First-principles data

rev-vdW-DF2 gives the band of the bend of SiH bonded to B, C and two Si (the lower in wavenumber of 2 such; one mode per cell) at the reacting site after the step BH3(g) → BH2* + H* (at the two atoms of one dimer (bare Si and bare C)) on adsorbate-free Si(001)-(2x1) (lateral cell size 2.4 nm²) (remark: not checked against measurements; the product may have lower forms) an infrared intensity (per cell, field normal to the surface) of 0.0 km/mol.
r²SCAN predicts that La_Zr–Va_O in monoclinic zirconia (lowest-energy configuration for each charge state) (remark: not checked against measurements) has a transition level above valence band (0/-1) of 3.82 eV, a pressure coefficient of the transition level's height above the valence band (0/-1) of 13 meV/GPa and a pressure coefficient of the transition level's depth below the conduction band (0/-1) of -12 meV/GPa.
HSE predicts that Al_Si–Fᵢ in 4H-silicon carbide in P6₃mc (4H polytype, charge -1, spin 1/2, on the hexagonal site of Si, about C1 symmetry, nucleus: Si with 4 C at 1.83 to 1.89 Å, 1.83 Å from the atom with the most spin, mean of 2 alike) (remark: this charge is never the stable one; the isotropic part lacks core polarization) has a principal ²⁹Si hyperfine value (smallest in size) of 26.8 MHz, a principal ²⁹Si hyperfine value (middle in size) of 29.5 MHz and a principal ²⁹Si hyperfine value (largest in size) of 31.5 MHz.
r²SCAN gives O_N–O_N in hexagonal boron nitride (at the measured lattice, charge -1, C1 symmetry, atom: the defect's O with the longer distance to its nearest B, with 2 B as neighbours) a single-atom (Einstein) wavenumber (stiffest axis, with all other atoms held) of 763 cm-1, a single-atom (Einstein) wavenumber (middle axis, with all other atoms held) of 674 cm-1 and a single-atom (Einstein) wavenumber (softest axis, with all other atoms held) of 385 cm-1.
optB88-vdW//rev-vdW-DF2 predicts that the reaction HI* → H* + I* on Ir(111) precovered with 1.9 hfac per nm² (1.61 nm² cell, hfac: hexafluoroacetylacetonate) (remark: not checked against measurements) has a reaction energy (each species adsorbed separately) of -1.50 eV.
LAK on r2SCAN geometries predicts that an O atom (neighbours Ga at 1.86 Å (which has 3 O), In at 2.06 Å (5 O), In at 2.11 Å (5 O); 2.39 Å from the defect) at an O vacancy (charge 0; the missing O was bonded to 2 In and 1 Ga; nearest metals Ga at 1.6 Å, In at 1.9 Å, In at 2.6 Å, Ga at 3.1 Å and In at 3.6 Å) in amorphous In-Ga-O with In:Ga = 2:1 (remark: such values missed their lab check; a learned potential made the glass) has a quadrupole coupling C_Q of ¹⁷O of 5.91 MHz and a field-gradient asymmetry η of 0.44.
r2SCAN + transition-state theory with r2SCAN vibrations gives AlCu in C2/m (0.2 at.% excess Al, monoclinic angle β = 125°) (remark: this method missed its lab check on diffusion in compounds; leaves out a mechanism that could be faster; a lower path may exist) an activation volume of the net-transport (not tracer) diffusivity of whole formula units (along c) of -0.26 atomic volumes.
HSE predicts that Ga substituting for Si near the Si₃N₄/GaN interfaces on both polar faces (1.7 Å into the amorphous Si3N4 from interface 1, the Ga face, (0001), of GaN against Si3N4, at a site bonded to 4 N, Fermi level at the VBM of GaN, against α-Ga and Si) (remark: one site in one model; a hybrid's energy for a metal is a doubtful reference; not checked against measurements) has a formation energy (charge +1) of 3.35 eV, a formation energy (charge 0) of 3.73 eV and a formation energy (charge -1) of 4.55 eV.
r²SCAN gives a regular As-As bond with an added N atom near the Al₂O₃/As-terminated In₀.₅Ga₀.₅As(001) interface (interface 1 (Al₂O₃ on the upper As-terminated In₀.₅Ga₀.₅As(001) face), 1.2 Å into the In₀.₅Ga₀.₅As) (remark: one site in one model; includes a wider rearrangement of the stack; not checked against measurements) a binding energy (positive if bound) relative to a free N atom (charge +1 before and after) of 3.90 eV and a binding energy (positive if bound) relative to a free N atom (charge 0 before and after) of 3.54 eV.
CCSD(T)//ωB97X-D3(BJ) gives the electron-induced loss of a singly charged fluorine cation from gas-phase VF₅ leaving neutral VF₄ and 2 free electrons (remark: not checked against measurements; some of this molecule's thresholds have a large triples correction; a structure keeps a stray imaginary mode) a thermochemical threshold energy at 0 K of 20.03 eV.
r²SCAN gives Si₃Ge (P-4m2) with a substitutional Mg concentration of 7.5×10²⁰/cm³ (6.25% of Ge lattice sites) (ordered alloy, periodic neutral dopants on -42m-symmetry sites, pristine r2SCAN cell) (remark: not checked against measurements; the moment in the relaxation may come from a coarse k-mesh) a magnetic moment per dopant of 0.67 μB.
r2SCAN on HSE06 geometries gives Y on Al's site next to Zn on Al's site in alpha-Al2O3 in R-3c (charge +2, spin 3/2, about C1 symmetry, nucleus: Al with 6 O at 1.83 to 2.00 Å, 1.91 Å from the atom with the most spin) (remark: the ground state is unsure; the isotropic part lacks core polarization) an isotropic ²⁷Al hyperfine coupling a of -7.15 MHz and an axial ²⁷Al hyperfine coupling b (A∥ = a + 2b) of 0.29 MHz.
r2SCAN with HSE06 band edges predicts that Pdᵢ in YAG (YAG) (remark: a lower state may be missing; such peaks were too low in GaN) has an emission peak if radiative (hole capture at charge 0) of 2.12 eV.
G0W0@ωB97X-D3(BJ)//ωB97X-D3(BJ) gives gaseous ReO3Cl (name: chlorotrioxorhenium) (remark: not checked against measurements) a binding energy of occupied level 7 (counted from the highest, with levels of like energy grouped) of 16.1 eV, a binding energy of occupied level 8 (counted from the highest, with levels of like energy grouped) of 16.4 eV, a binding energy of occupied level 9 (counted from the highest, with levels of like energy grouped) of 26.2 eV and a binding energy of occupied level 10 (counted from the highest, with levels of like energy grouped) of 30.0 eV.
r2SCAN-D4//ωB97X-D3(BJ) gives the gas-phase abstraction Rh(Me-amd)(CO)2 + CH3 → Rh(CH3NC(CH3)NCH2)(CO)2 + CH4 (Me-amd: N,N'-dimethylacetamidinate) (remark: the same calculation in ωB97M-V missed its lab check on activation energies) an activation enthalpy at 298 K (from separated reactants, doublet path) of 12.7 kJ/mol.
r²SCAN predicts that Ni migration by the interstitial mechanism in Cu2O in Pn-3m (path: the lowest for long-range travel, charge +1) (remark: a rival form or path lies close; a doubtful electronic state; not checked against measurements) has a migration volume (positive if pressure raises the barrier) of -5.8 Å³.
r2SCAN+rVV10 predicts that antipolar o-HfO₂ (Pbca) with 9.38% of cation sites occupied by Ga and 9.38% by P (zero pressure, one Hf₂₆Ga₃P₃O₆₄ SQS) has an effective coordination number of O of 2.8 and a mean bond length of O of 2.000 Å.
HSE predicts that a Si vacancy near the SiO₂/4H-SiC(1-100) interface (in 4H-SiC, d = 2.8 Å from interface 1, site CN = 4 (C)) (remark: one site in one model; one charge is only metastable; this method missed its lab check) has a transition level above valence band of 4H-SiC (-3/-4) of 3.52 eV, a transition level below conduction band of 4H-SiC (-3/-4) of -0.38 eV, a transition level above valence band of amorphous SiO2 (-3/-4) of 5.67 eV and a transition level below conduction band of amorphous SiO2 (-3/-4) of 1.80 eV.
PBE0-D3(BJ)/SMD//B3LYP-D4 predicts that the reaction in which H₂O₂ oxidizes the Si-Si bond of the silicon model cluster Si(SiH₃)F₂-SiH₃ in water (1 explicit waters beyond the reactants, c(etchant) = 1 mol/L, multistep oxidation) (remark: this method missed its lab check) has a Gibbs energy of the reactant complex relative to the separated reactants (25 °C) of 25.8 kJ/mol, a Gibbs energy of the first transition state relative to the separated reactants (Si-O forms, 25 °C) of 78.3 kJ/mol, a Gibbs energy of the first intermediate relative to the separated reactants (adduct, 25 °C) of 66.6 kJ/mol, a Gibbs energy of the second transition state relative to the separated reactants (H transfer, 25 °C) of 104.4 kJ/mol, a Gibbs energy of the second intermediate relative to the separated reactants (adduct, 25 °C) of 70.4 kJ/mol and a Gibbs energy of the product complex relative to the separated reactants (25 °C) of -501.3 kJ/mol.
HSE gives Hf-site Si near the a-HfO₂/a-SiO₂ interface (0.3 Å deep in the a-HfO₂ layer measured from interface 2, bonded to 7 O) (remark: one site in one model; the glass itself may hold the carrier; not converged with the cell's size; this method missed its lab check; includes rebonding) a mass-weighted displacement ΔQ between the charge states (0/-2) of 11.7 amu^½ Å.
PBEsol ΔSCF on r2SCAN+rVV10 geometries gives a Br atom (bonded to Ti, and to Ru of the surface) of intact adsorbed TiBr4 on (2×2)-O/Ru(0001) (0.25 ML, hcp hollow) (adsorbed at an areal density of 0.99/nm²) (remark: not checked against measurements; partly dissociated, with a bond stretched by over 18%; at best metastable, as a reacted form is lower; a bond of the surface opens) a core-level Br 3d5/2 binding-energy shift (relative to Br bonded to Ti in gaseous TiBr4, after adding the adsorbate-free surface's work function) of -1.93 eV.
RPA on r2SCAN's orbitals gives Ti_i in amorphous La₂O₃ (net charge +4, mean of the cells) (remark: not checked against measurements; a learned potential made the glass; a saddle is unconfirmed; a lower path may be missing; the glass settles at the lowest site, which raises the barrier; from 1 of 3 cells) a change from r2SCAN in the barrier to migrate 10 Å from its lowest site of 0.72 eV.
binary-encounter-Bethe (BEB) theory on Hartree-Fock orbitals with an ωB97M-V threshold gives gaseous Al(NEtMe2) (name: (ethyldimethylamine)aluminium) (remark: this method missed its lab check) a peak total electron-impact ionization cross section of 18.2 Å².
r2SCAN on HSE06 geometries gives a vacancy of O next to a vacancy of O in ZrSiO4 in I41/amd (charge +1, spin 1/2, about C2v symmetry, nucleus: Zr with 7 O at 2.05 to 2.25 Å, 3.7 Å from the atom with the most spin, mean of 2 alike) a net spin on the atom (in its Voronoi cell) of 0.107 electrons.